{"formula": "wurtzite aluminum nitride", "sg": "P6_3mc", "case": "complex of calcium substituting for aluminum and lithium substituting for aluminum, charge 0, spin 1/2, about C1 symmetry, nucleus: N with 1 N at 1.39 Å, 2 Al at 1.99 to 2.01 Å, 1 Li at 2.04 Å and 1 Ca at 2.48 Å, with the most spin", "xc": "PBEsol on HSE06 geometries", "remark": "the sign means little, as η is near 1", "e²Qq/h (¹⁴N) [MHz]": -3.65}
{"formula": "hexagonal boron nitride", "case": "complex of beryllium substituting for boron and beryllium substituting for boron, at the measured lattice, charge 0, spin 1, about C1 symmetry, nucleus: N with 2 B at 1.42 to 1.43 Å and 1 Be at 1.60 Å, 2.54 Å from the atom with the most spin", "xc": "r²SCAN on HSE06 geometries", "e²Qq/h (¹⁴N) [MHz]": -1.33, "integrated spin magnetization in the atom's Voronoi volume [electrons]": 0.176}